First-principles data

Ag$_{3}$Ba$_{2}$Ge$_{5}$ (space group P$\bar{4}$m2), compare: unasked by RPBE => volume V from the Hammer–Hansen–Nørskov functional (RPBE) 24.60 Å3/atom, energy of formation E$_{f}$ at the RPBE level -0.301 eV atom⁻¹